Calculated properties

amorphous-phase Ga2O3, O atom (bonded to 3 Ga; 3.50 Å from the defect) at interstitial H (charge -1; as a hydroxyl; nearest metals Ga at 2.4 Å, Ga at 2.5 Å, Ga at 2.7 Å, Ga at 2.9 Å and Ga at 3.2 Å) by LAK on r²SCAN geometries (remark: such values missed their lab check; a learned potential made the glass; metals trap two of the electrons; includes a lasting rearrangement of the glass) -> ¹⁷O C_Q 5.44 MHz
Ta (Im-3m), Zr on Ta's site at the 1/2⟨111⟩ edge dislocation, Burgers vector 1/2⟨111⟩, line along ⟨112⟩, glide plane (110), one defect per 8.0 Å of line by GGA-PBEsol -> d_NN(Zr) at the dislocation core 2.87 Å, Loewdin partial charge of the zirconium atom at the dislocation core 0.05 e, distance from the dislocation core center to the most stable site 1.8 Å, ΔV/V (Voronoi) of its most favorable site in the clean core 11.4 %
transition state of the gas-phase reaction CoCp2 + Si(OCH3)(OSiH3)3 → Co(CH3O)Cp + Si(OSiH3)3(cyclo[CHCHCHCHCH]), quartet path; second reactant: a molecular model of a methoxy group; surface modeled: silica by ωB97X-D3(BJ) (remark: another of the model's groups binds in the highest saddle, which may lie too low) -> breaking cobalt–carbon bond distance 2.23 Å, breaking-bond Co-C MBO 0.79, breaking silicon–oxygen bond distance 1.70 Å, breaking-bond Si-O MBO 0.85, forming Co–O bond length 2.02 Å, Co–O Mayer bond order (forming bond) 0.30
O vacancy near the interface of a-SiO2 on ML MoS2, 4.5 Å into the amorphous SiO2 from interface 1, total charge 0, reaction: Si-Si + H2O → Si-OH + H-Si by r²SCAN+rVV10 + harmonic transition-state theory (remark: one path at one site in one model; may include a change elsewhere in the stack; the products have a lower arrangement; only H's modes are counted; no tunnelling; not checked against measurements) -> k_r,H/k_r,D at 125 °C 2.4, k_r,H/k_r,D at 400 °C 1.8
the reaction Ru(C6H6)(chd)* → Ru(cyclo[CH2CHCHCHCHCH])(C6H6)* + H* on Al-terminated RuAl(100) precovered with 6.2 CH3 per nm², 1.61 nm² cell, chd: 1,3-cyclohexadiene by harmonic transition-state theory on r²SCAN+rVV10//rev-vdW-DF2 (remark: the same calculation in rev-vdW-DF2 missed its lab check on clean surfaces' barriers; may be too fast, as any rise to the separated fragments isn't counted) -> log10 of the forward rate constant in s⁻¹ at 200 °C 4.1, log10 of the forward rate constant in s⁻¹ at 300 °C 5.6, log10 of the forward rate constant in s⁻¹ at 400 °C 6.7
fluorinated w-ZnO(10-10), 11.9 F nm⁻², Cl atom (bonded to 2 Zn of the surface) of reacted TaCl5 (split into Cl4Ta (on F, O and Zn) and Cl (on Zn)), coverage 0.75 per nm² by PBEsol ΔSCF on r²SCAN+rVV10 geometries (remark: its lab check passed, but had no case like this; the surface is metastable, as it has a lower form; other products may be lower) -> BE(Cl 2p3/2) relative to E_vac of the surface prior to adsorption (single-line experimental calibration) 205.38 eV
HfN (Fm-3m), V migration by the vacancy mechanism, on Hf's site, paired with a vacancy of Hf by r²SCAN -> net atomic charge of V from Bader analysis, lowest-energy state 1.42 e, magnetic moment of V in the lowest-energy state 2.00 Bohr magnetons, defect-induced volume change upon relaxation, lowest-energy state -6.1 Å³, shortest V-N distance in the lowest-energy state 2.19 Å
In-Ga-Zn oxide (amorphous, 1:1:4 metal atomic ratio), In atom (bonded to 4 O; 3.53 Å from the defect) at an O vacancy holding two H (charge +2; as one H on metal and a hydroxyl; the missing O was bonded to 1 In, 1 Ga and 2 Zn; nearest metals Ga at 1.9 Å, Zn at 2.0 Å, In at 2.6 Å, Ga at 3.3 Å and Zn at 3.5 Å) by r²SCAN (remark: not checked against measurements; a learned potential made the glass; the structure isn't a minimum in HSE06; without the cell's charged background, about 0.2 eV higher per unit of positive charge; with the core hole its sign may differ) -> In 1s BE shift (initial state only) vs. mean In BE of the defect-free film 0.42 eV, change in the atom's initial-state In 1s binding energy on introducing the defect -0.11 eV
amorphous Ga-Zn mixed oxide with a molar Ga-to-Zn ratio of 2:1, Ga atom (bonded to 4 O; 2.96 Å from the defect) at an O vacancy holding one H (charge -1; as H on metal; the missing O was bonded to 2 Ga and 1 Zn; nearest metals Zn at 1.8 Å, Ga at 1.8 Å, Ga at 2.4 Å, Ga at 3.0 Å and Ga at 3.2 Å) by LAK on r²SCAN geometries (remark: such values missed their lab check; a learned potential made the glass; it may ionize in a larger cell; metals trap two of the electrons; the sign means little, as η is near 1) -> ⁷¹Ga QCC (C_Q) -18.8 MHz
Pca2₁ Hf0.5Zr0.5O2 with La on 3.12% and P on 3.12% of the cation sites, stress-free, one quasi-random Hf15Zr15LaPO64 cell, single domain, axis 1 the long one and 3 along the polarization as counted from fluorite by DFT-LDA (remark: not checked against measurements) -> piezoelectric charge coefficient (d33) -2.7 pm/V, piezoelectric charge coefficient (d31) -1.6 pm/V, piezoelectric charge coefficient (d32) -1.9 pm/V, piezoelectric charge coefficient (d15) -0.7 pm/V, piezoelectric charge coefficient (d24) 9.3 pm/V, thin-film piezoelectric coefficient d33,f along c, substrate-clamped -4.06 pm/V
arsenic selenide (C2/m, no. 12), substitutional Ca on the As site, on the 4i site with 6 Se neighbours at a mean 2.68 Å, with the pure elements as reservoirs by HSE (remark: not checked against measurements) -> energy of defect formation with the Fermi level at the gap centre -3.65 eV, thermodynamically stable charge state at E_F = E_VBM + E_g/2 -1 e, formation energy (charge -1, Fermi level at VBM) -3.14 eV
amorphous In-Ga mixed oxide with a molar In-to-Ga ratio of 3:1, O atom (bonded to 4 In at 2.14 to 2.25 Å), defect-free, quenched sample 5 by r²SCAN with semicore states (remark: such values missed their lab check; a learned potential made the glass) -> ¹⁷O C_Q -1.51 MHz
2L GaS in the parallel AbbA BccB structure, at +4% biaxial strain, sites lettered from the bottom, anions in capitals by DFT-LDA (remark: not checked against measurements) -> vertical distance between the nearest atomic planes of adjacent layers 2.930 Å, electrostatic potential jump from the vacuum below to the vacuum above -5.4 mV, wavenumber of the rigid-layer shear mode 19.2 cm-1, interlayer breathing frequency ω_LB in the rigid-layer model 31.5 cm-1, electrostatic potential offset Δφ of the upper layer relative to the lower (averaged over atomic positions) -7.6 mV
cubic yttria (Ia-3, no. 206), H in an interstitial position, net spin 1 μB at charge 0 and 0 μB at charge -1, in a metastable form at charge 0 by HISS + one-dimensional multiphonon theory with HSE06 coupling (remark: one charge is never the lowest (negative U); such values missed their lab check badly, and real capture can be far faster) -> direct MPE electron capture cross section at 300 K (initial charge 0) 6.6e-24 cm²
InGaZnO4 (R3m) with Y on 11.1% of the Ga sites (1.4×10²¹ cm⁻³), crystal with Ga and Zn in separate layers, periodic array of neutral dopants, at the undoped r2SCAN lattice, no spin-orbit coupling by HSE06 on r²SCAN geometries (remark: not checked against measurements) -> scattering potential of the dopant for conduction electrons (product of cell volume and r.m.s. matrix element, wave vector change 0.73 Å⁻¹, 1.51 eV from the band edge) 51 eV Å³
amorphous In-Ga-Zn oxide (In:Ga:Zn = 2:3:1), O atom (bonded to 2 In and 2 Ga at 1.94 to 2.33 Å), defect-free, quenched sample 4 by LAK on r²SCAN geometries (remark: such values missed their lab check; a learned potential made the glass) -> ¹⁷O C_Q 2.18 MHz
bare Ni(111), ordered monolayer of the sulfonic acid C12H26O3S (R-SO3H → RSO3* + ½ H2, R = dodecyl), 4.81 molecules per nm², 1 per cell by optB88-vdW on rev-vdW-DF2 geometries (remark: not checked against measurements) -> average reaction energy per adsorbate (uncoated surface and gas as reference, negative = favourable) -2.57 eV
amorphous Ga-Zn mixed oxide with a molar Ga-to-Zn ratio of 1:2, Zn atom (bonded to 4 O at 1.92 to 1.98 Å) (the lower in coupling of 2 such), defect-free, quenched sample 6 by LAK on r²SCAN geometries (remark: such values missed their lab check; a learned potential made the glass) -> ⁶⁷Zn NQCC (C_Q) 7.9 MHz
V_O with added F near the a-HfO2/a-SiO2 interface, 5.5 Å into the amorphous SiO2 from interface 1 by HISS (remark: one site in one model; a metastable level in HSE06; the same calculation in HSE06 missed its lab check) -> E(+1/0) − E_V, with E_V of amorphous HfO2 5.19 eV, E(0/-1) − E_V, with E_V of amorphous HfO2 4.37 eV
gaseous InH3(OH2), name: aquatrihydridoindium by G0W0@ωB97X-D3(BJ)//ωB97X-D3(BJ) (remark: not checked against measurements) -> binding energy of occupied level 2, counted from the highest, with levels of like energy grouped 13.1 eV, binding energy of occupied level 3, counted from the highest, with levels of like energy grouped 14.8 eV, binding energy of occupied level 4, counted from the highest, with levels of like energy grouped 16.7 eV, binding energy of occupied level 5, counted from the highest, with levels of like energy grouped 20.4 eV, binding energy of occupied level 6, counted from the highest, with levels of like energy grouped 23.9 eV, binding energy of occupied level 7, counted from the highest, with levels of like energy grouped 34.0 eV
the reaction RhCp(CO)2* → Rh(cyclo[CCHCHCHCH])(CO)2* + H* on Rh(211) precovered with 1.7 (Cp) per nm², 1.78 nm² cell by harmonic transition-state theory on rev-vdW-DF2 (remark: this method missed its lab check on clean surfaces' barriers; the layer rearranges into a higher form than its reference, and a lower one may exist; an adsorbate's ring lies on the surface, and has nearly left its metal; the search may have missed a lower arrangement of the layer; the barrier may be too low, as DFT didn't follow the whole path; DFT didn't follow the whole path; the saddle is mainly another motion than the bond's breaking; may be too fast, as any rise to the separated fragments isn't counted) -> log10 of the forward rate constant in s⁻¹ at 200 °C 7.5, log10 of the forward rate constant in s⁻¹ at 300 °C 8.6, log10 of the forward rate constant in s⁻¹ at 400 °C 9.3
rock salt ZnO with Na on 8.33% of the cation sites and In on 8.33% of the cation sites, stress-free, one quasi-random Zn40Na4In4O48 cell by GGA-PBEsol (remark: the same calculation in HSE06 missed its lab check) -> calculated band-gap energy (counting any defect levels) 0.82 eV
tantalum mononitride (P-62m, no. 189), interstitial S diffusion, at rest S takes a site of N and pushes that atom out by r²SCAN+rVV10 on rescaled r²SCAN geometries (remark: not checked against measurements; the small cell strains the interstitial, raising its energy; the small cell strains the saddle, raising its energy; a lower path may have been missed) -> migration energy for three-dimensional diffusion excluding zero-point energy 5.43 eV, 3D diffusion barrier with r2SCAN zero-point correction 5.41 eV
Ir(CH2CHCH2)(CO)3* on NH-precovered Ir(111), 5.6 NH nm⁻², 1.61 nm² cell by r²SCAN+rVV10//rev-vdW-DF2 (remark: the same calculation in rev-vdW-DF2 missed its lab check on clean surfaces; a bond is so stretched that an adsorbate may be little more than its pieces; a ligand is bound by another atom than usual; the layer rearranges into a higher form than its reference, and a lower one may exist; an adsorbed state may be short-lived; the layer has a lower arrangement that the search missed; the search may have missed a lower arrangement of the layer) -> energy of adsorption (negative = exothermic) -3.52 eV